Computed values

r²SCAN+rVV10 predicts that VTaNbC3 (space group Cm) (remark: doubtful: it includes the strain energy of another functional's geometry) has an energy relative to the C2/m order with 67% unlike pairs of 0.264 meV/atom.